Cu_Hg (next to 1 Se and 3 Te) in Hg3CdSeTe3 (Amm2) (substitution level 1/12) was studied in DFT-r2SCAN, where its cell parameter a equals 4.529 angstrom, its lattice constant b equals 9.075 angstrom, its lattice constant c equals 12.85 angstrom, its average distance from the impurity site to the 4 nearest atoms equals 2.550 angstrom and its atomic volume change ΔΩ/Ω0 equals -2.538 %.